DFT results

| Compound | Symmetry | Case | Functional | Remark | Energy of the lowest-lying plasmon mode for the most conducting or the mean polarization [eV] |
|---|---|---|---|---|---|
| Chevrel-phase HgMo6S8 | - | - | r2SCAN, for the best-conducting or the mean polarisation | above a zero of ε1 at 0.70 eV that is too damped to count | 22.08 |
| CdPtSn | P4/nmm, #129 | - | r2SCAN, for the best-conducting or the mean polarisation | - | 12.12 |
| OsIrP | F-43m | - | r2SCAN, for the best-conducting or the mean polarisation | - | 22.47 |
| HfN4ScTi2 | P63/mmc, #194 | - | r2SCAN, for the best-conducting or the mean polarisation | above a zero of ε1 at 2.45 eV that is too damped to count | 14.11 |
| C14 Laves phase BaNa2 | - | wavelength: 633, thickness: 10 | r2SCAN, for the best-conducting or the mean polarisation | - | 6.23 |
| MgHfRh2 | Fm-3m | wavelength: 633, thickness: 10 | PBEsol, for the best-conducting or the mean polarisation | above a zero of ε1 at 2.07 eV that is too damped to count | 15.46 |
| CHf3N2 | Immm, #71 | wavelength: 800, thickness: 10 | PBEsol, for the best-conducting or the mean polarisation | above a zero of ε1 at 2.55 eV that is too damped to count | 18.38 |
| ScSn5 | Cmcm, #63 | wavelength: 633, thickness: 10 | PBEsol, for the best-conducting or the mean polarisation | - | 13.91 |